First-principles data

crystal  space group  theory  result
C30H22Cl4CuN8O4  P-1, triclinic  r2SCAN+rVV10  VB1–VB2 splitting in the spin channel of the VBM 0.22 eV; ΔE to VB top of opposite spin 0.06 eV
C8H9F8N4NiSb  P4/nmm, tetragonal  r2SCAN+rVV10  VB1–VB2 splitting in the spin channel of the VBM 0.00 eV
MgCo3MnO8  C2, monoclinic  r2SCAN+U  VB1–VB2 splitting in the spin channel of the VBM 0.03 eV
Ba4Tc3O10  I4/mmm, tetragonal  DFT (r2SCAN)  VB1–VB2 splitting in the spin channel of the VBM 0.00 eV
NaRu(CO3)2  R-3  DFT (r2SCAN)  VB1–VB2 splitting in the spin channel of the VBM 0.00 eV
CsCdNpS3  Cmcm, orthorhombic  r2SCAN+rVV10  VB1–VB2 splitting in the spin channel of the VBM 0.10 eV
YCoF5  C2/c, monoclinic  r2SCAN+U  VB1–VB2 splitting in the spin channel of the VBM 0.19 eV
GeV(BO3)2  R-3, rhombohedral  r2SCAN+U  VB1–VB2 splitting in the spin channel of the VBM 0.17 eV
Ce3Ti2N6  I4/mmm, tetragonal  DFT (r2SCAN)  VB1–VB2 splitting in the spin channel of the VBM 0.00 eV
gadolinium vanadate  I41/a, tetragonal  DFT (r2SCAN)  VB1–VB2 splitting in the spin channel of the VBM 0.00 eV
manganese difluoride  Pa-3, cubic  r2SCAN+U  VB1–VB2 splitting in the spin channel of the VBM 0.19 eV
RbBa2Cr2F11  I4/mmm  r2SCAN+U  VB1–VB2 splitting in the spin channel of the VBM 0.00 eV